Simulation summary

C40 TaSi2 (P6422), (11-20) surface, 5.6 Å film by PET-MAD-S 1.6 (machine-learned potential) -> surface formation energy 2.36 J/m^2
V₂RhPt₃ (Pmm2, orthorhombic), (110) surface plane, slab thickness = 8.7 Å by SG4 (remark: doubtful: it includes the strain energy of another functional's geometry) -> surface formation energy 2.44 J/m^2
Cs₂TeCl₄Br₂ (I4/mmm, tetragonal), (100) surface plane, slab thickness = 3.8 Å by PET-OMat-S (machine-learned potential) -> surface formation energy 0.07 J/m^2
La₂Se₃ (lanthanum(III) selenide) (P2₁/m, monoclinic), (100) surface plane, slab thickness = 8.2 Å by HSE06 -> surface formation energy 0.42 J/m^2
Sr2Ag2ZrS5 (C2/m), (010) surface, 7.7 Å film by PBEsol -> surface formation energy 0.61 J/m^2
Cr4GeC2As (P-6m2), (11-20) surface, 5.9 Å film by r2SCAN (remark: doubtful: it includes the strain energy of another functional's geometry) -> surface formation energy 1.70 J/m^2
Mg2Au3Bi (P4/mmm), (101) surface, 6.3 Å film by r2SCAN+SOC (remark: doubtful: it includes the strain energy of another functional's geometry) -> surface formation energy 0.88 J/m^2
Y3AgZn2 (P4/mmm), (101) surface, 10.1 Å film by r2SCAN -> surface formation energy 1.39 J/m^2
CaTlSbCl6 (P312), (11-20) surface, 14.0 Å film by HSE06 -> surface formation energy 0.14 J/m^2
V₄Pt (R3̄m, rhombohedral), (101̄1) surface plane, slab thickness = 10.5 Å by r2SCAN -> surface formation energy 2.96 J/m^2
HfZrAg (P4/mmm), (110) surface, 6.8 Å film by MS0 (remark: doubtful: it includes the strain energy of another functional's geometry) -> surface formation energy 1.92 J/m^2
LiVSe₂ (R3m, rhombohedral), (112̄0) surface plane, slab thickness = 16.8 Å by LDA (remark: doubtful: it includes the strain energy of another functional's geometry) -> surface formation energy 1.09 J/m^2
Zn₃S₂Te (Imm2, orthorhombic), (010) surface plane, slab thickness = 11.9 Å by SevenNet-0 (machine-learned potential) -> surface formation energy 0.39 J/m^2
RuCo₂Ni (P6̄m2, hexagonal), (112̄0) surface plane, slab thickness = 7.7 Å by PBEsol -> surface formation energy 2.96 J/m^2
CdPo (F-43m), (110) surface, 11.8 Å film by PBEsol -> surface formation energy 0.22 J/m^2
CsKZn₂As₂ (P3̄m1, trigonal), (112̄0) surface plane, slab thickness = 4.2 Å by HSE12 (remark: doubtful: it includes the strain energy of another functional's geometry) -> surface formation energy 0.35 J/m^2
ZrRuIrAl (F-43m), (110) surface, 4.4 Å film by vdW-DF3-opt1 (remark: doubtful: it includes the strain energy of another functional's geometry) -> surface formation energy 2.22 J/m^2
In₂HfCl₂Br₄ (C2/m, monoclinic), (001) surface plane, slab thickness = 11.9 Å by vdW-DF-cx (remark: doubtful: it includes the strain energy of another functional's geometry) -> surface formation energy 0.13 J/m^2
Hf₄VN₄ (I4/m, tetragonal), (100) surface plane, slab thickness = 6.9 Å by PET-OMat-S (machine-learned potential) -> surface formation energy 1.66 J/m^2
Ti₅Ru₃ (P4/mmm, tetragonal), (110) surface plane, slab thickness = 6.5 Å by SOGGA (remark: doubtful: it includes the strain energy of another functional's geometry) -> surface formation energy 2.61 J/m^2
RuAl₂ (I4/mmm, tetragonal), (001) surface plane, slab thickness = 4.2 Å by r2SCAN -> surface formation energy 1.83 J/m^2
Nb4InC2Se (P-6m2), (11-20) surface, 8.1 Å film by PBEsol -> surface formation energy 2.28 J/m^2
Au₂CuSn₄ (C2/m, monoclinic), (110) surface plane, slab thickness = 3.9 Å by PET-MAD-S 1.6 (machine-learned potential) -> surface formation energy 0.60 J/m^2
Sc₂Co₂Zn (Immm, orthorhombic), (100) surface plane, slab thickness = 7.9 Å by vdW-DF2 (remark: doubtful: it includes the strain energy of another functional's geometry) -> surface formation energy 1.55 J/m^2
NbW₂Mo₃ (Cmmm, orthorhombic), (010) surface plane, slab thickness = 9.5 Å by HSE12s+SOC (remark: doubtful: it includes the strain energy of another functional's geometry) -> surface formation energy 4.41 J/m^2
CoAuSn6 (R-3), (11-20) surface, 12.6 Å film by PBEsol -> surface formation energy 0.75 J/m^2
HfAuAg (P4/nmm), (100) surface, 6.9 Å film by HISS+SOC (remark: doubtful: it includes the strain energy of another functional's geometry) -> surface formation energy 1.70 J/m^2
DyVO4 (I41/a), (001) surface, 5.6 Å film by r2SCAN+SOC (remark: doubtful: it includes the strain energy of another functional's geometry) -> surface formation energy 0.63 J/m^2
MgZn₂O₃ (Pmn2₁, orthorhombic), (100) surface plane, slab thickness = 9.7 Å by PBEsol -> surface formation energy 1.16 J/m^2
IrO₂ (iridium oxide) (P4₂/mnm, tetragonal), (100) surface plane, slab thickness = 11.2 Å by PBEsol -> surface formation energy 2.24 J/m^2
BaAg2HfSe4 (I222), (001) surface, 12.8 Å film by PBEsol -> surface formation energy 0.25 J/m^2
KNCO (R3m, rhombohedral), (112̄0) surface plane, slab thickness = 10.4 Å by HSE06 -> surface formation energy 0.17 J/m^2